First-principles data

## MgHf2C in #166
r2SCAN meta-GGA results
number of electrons in occupied 5d states per Hf atom: 3.1
occupied Hf 5d band centre relative to EF: -2.47 eV
number of electrons in occupied 2p states per C atom: 3.3
occupied C 2p band centre relative to EF: -3.71 eV

## SrBiFeO4 in #11
r2SCAN+U results
number of electrons in occupied 2p states per O atom: 5.1
occupied O 2p band center relative to the valence band maximum: -2.12 eV